Within r2SCAN, a freestanding 4.04-nm-thick (100)-oriented thin film of iridium (Ir) (Fm3̄m) (21 ML, T = 300 K, I ∥ [011], atomic-sphere projection) (remark: a lower magnetic state may have been missed) is found to have a relative contribution of atomic layer 1 from the top to the ballistic conductance of 5.9 %, a relative contribution of atomic layer 2 from the top to the ballistic conductance of 4.7 %, a relative contribution of atomic layer 3 from the top to the ballistic conductance of 4.3 %, a relative contribution of atomic layer 4 from the top to the ballistic conductance of 4.7 %, a relative contribution of atomic layer 5 from the top to the ballistic conductance of 4.4 % and a relative contribution of atomic layer 6 from the top to the ballistic conductance of 4.5 %.

Within r2SCAN, an unsupported nanowire of diameter 1 nm with its axis along [110], made of cobalt monosilicide (CoSi) (P2₁3) (46 atoms per unit cell, composition Co₂₃Si₂₃, T = 300 K, transport along the wire axis, projected onto atomic spheres) (remark: magnetic here, unlike the bulk, perhaps spuriously) is found to have a fraction of the ballistic conductance carried by undercoordinated atoms of 81.0 %.

A freestanding 0.84-nm-thick (001)-oriented thin film of nickel monosilicide (NiSi) (Pnma) (12-atomic-layer slab, Si-terminated on both sides, unrelaxed spacing of 0.59 Å to the subsurface Ni layer, ordered F adlayer (5.9 atoms/nm²) on the top surface, T = 300 K, transport along [010], projected onto atomic spheres) was studied in r2SCAN, where its ballistic conductance fraction on the F adatoms equals 1.3 %, its layer-resolved ballistic conductance fraction (layer 1 from the top, Si plane) equals 3.3 %, its layer-resolved ballistic conductance fraction (layer 2 from the top, Ni plane) equals 15.4 %, its layer-resolved ballistic conductance fraction (layer 3 from the top, Ni plane) equals 10.2 %, its layer-resolved ballistic conductance fraction (layer 4 from the top, Si plane) equals 3.2 % and its layer-resolved ballistic conductance fraction (layer 5 from the top, Si plane) equals 3.6 %.

A freestanding 3.07-nm-thick (111)-oriented thin film of cobalt disilicide (CoSi₂) (Fm3̄m) (30-atomic-layer slab, Si-terminated on both sides, unrelaxed spacing of 0.77 Å to the subsurface Co layer, ordered F adlayer (8.2 atoms/nm²) on the top surface, T = 300 K, transport along [101̄], projected onto atomic spheres) was studied in r2SCAN, where its layer-resolved ballistic conductance fraction (layer 24 from the top, Si plane) equals 1.1 %, its layer-resolved ballistic conductance fraction (layer 25 from the top, Si plane) equals 1.2 %, its layer-resolved ballistic conductance fraction (layer 26 from the top, Co plane) equals 8.2 %, its layer-resolved ballistic conductance fraction (layer 27 from the top, Si plane) equals 1.1 %, its layer-resolved ballistic conductance fraction (layer 28 from the top, Si plane) equals 1.4 % and its layer-resolved ballistic conductance fraction (layer 29 from the top, Co plane) equals 10.7 %.